Computed values

crystal  space group  case  functional  adsorption energy of intact H2 (r²SCAN) [eV]
InWO3  Pm-3m  (110)-oriented surface  r2SCAN  -0.11
Sc4GeS2  Cmcm  (130) surface  r2SCAN  -0.24